[DFT-PBE] Si₉Ge₃N₁₆ in P1, #1, -1.5% biaxial strain in the (100) plane: elastic strain energy = 6.835 meV per atom, avg. in-plane stress (+ = tension) = -6.580 GPa
[DFT (r2SCAN)] In₄Ga₃AlN₈ in P3m1, #156, -1.5% biaxial strain in the (11-20) plane: elastic strain energy = 6.009 meV per atom, avg. in-plane stress (+ = tension) = -4.559 GPa
[PET-OMat-S (machine-learned potential)] LiAgGeS3 in P21, +2% biaxial strain in the (001) plane, other dimensions held: elastic strain energy = 4.699 meV per atom, avg. in-plane stress (+ = tension) = 1.653 GPa
[PET-OMAD-S (machine-learned potential)] KSrHfBiO₆ in F-43m, #216, +0.75% biaxial strain in the (001) plane: elastic strain energy = 1.595 meV per atom, avg. in-plane stress (+ = tension) = 2.405 GPa
[DFT-PBE] monoclinic Ga2S3 in Cc, +2.25% shear strain between [100] and [010]: elastic strain energy = 0.703 meV per atom, shearing stress = 0.437 GPa
[DFT-PBEsol] AgAuSn in I4/mmm, +3% uniaxial strain along [110] (remark: doubtful): elastic strain energy = 5.744 meV per atom
[rigid-ion Morse (force field)] TiSi₂O₆ in C222, #21, -0.75% biaxial strain in the (100) plane: elastic strain energy = 0.940 meV per atom, avg. in-plane stress (+ = tension) = -1.296 GPa
[MACE-MPA-0+D3(BJ) (machine-learned potential)] Sb2Se3 in Pnma, +3% uniaxial strain along [010], other dimensions held: elastic strain energy = 4.035 meV per atom, σ (uniaxial, tension positive) = 1.542 GPa
[DFT-PBE] sinoite (disilicon dinitride oxide), +2.4% biaxial strain in the (001) plane, other dimensions held: elastic strain energy = 15.15 meV per atom, avg. in-plane stress (+ = tension) = 8.708 GPa
[PET-OMat-S (machine-learned potential)] Li3LaBi2 in P-3m1, +1% biaxial strain in the (0001) plane: elastic strain energy = 1.225 meV per atom, avg. in-plane stress (+ = tension) = 0.779 GPa
[PET-OMAD-S (machine-learned potential)] In₃GaTe₂Se₂, 2D sheet, +2% uniaxial strain in its plane, at right angles to a shortest lattice vector: elastic strain energy = 1.858 meV per atom, uniaxial membrane stress (negative in compression) = 0.825 N/m
[PET-OMat-S (machine-learned potential)] vanadium(IV) oxide in Pmc2₁, #26, +3% biaxial strain in the (001) plane (remark: not the ground state): elastic strain energy = 16.52 meV per atom, avg. in-plane stress (+ = tension) = 7.812 GPa
[DFT-PBEsol] AsSbSTe2, sheet, +1.5% biaxial strain in its plane: elastic strain energy = 3.561 meV per atom, average in-plane stress σ_2D (+ tensile, − compressive) = 1.356 N/m
[DFT-PBEsol] GaAlNP in Cm, +1.6% biaxial strain in the (001) plane: elastic strain energy = 4.554 meV per atom, avg. in-plane stress (+ = tension) = 3.060 GPa
[PET-MAD-S 1.6 (machine-learned potential)] WSSe, 2D sheet, -1.6% biaxial strain in its plane: elastic strain energy = 8.071 meV per atom, average in-plane stress σ_2D (+ tensile, − compressive) = -2.676 N/m
[PET-OMAD-S (machine-learned potential)] TiSO₅ in Pnma, #62, -1.6% biaxial strain in the (100) plane: elastic strain energy = 3.792 meV per atom, avg. in-plane stress (+ = tension) = -2.834 GPa